Calculated properties

compound; symmetry; case; theory; remark; near-Fermi-level density of states (DOS, window half-width ≈ 0.4 eV) [states/eV per atom]
CaY₆Se₈; Fm-3m; point defect V(Se)× (6-fold site), cell size N_atoms = 60; vdW-DF-C09; doubtful; 0.361